DFT results

compound, symmetry, theory, result
Na2Tl4PbBi, I4/mmm, DFT (PBEsol), mass density 9.57 g/cc; DOS(EF) 0.42 per eV per atom
NaLaHg2F8, I422, DFT (r2SCAN), mass density 6.74 g/cc; energy above the lowest-energy combination of other phases 19 meV per atom; cohesive energy (E_coh) 3.86 eV atom⁻¹